First-principles data

PET-OMAD-S (machine-learned potential) gives TiMo3N2 (space group Imm2) a bulk modulus of 266 GPa.
PW91 predicts that La3YZr4O14 (space group R-3m) (remark: doubtful: it includes the strain energy of another functional's geometry) has an energy of mixing from La2Zr2O7 and Y2Zr2O7 in the Fd-3m structure of 1.992 meV/atom.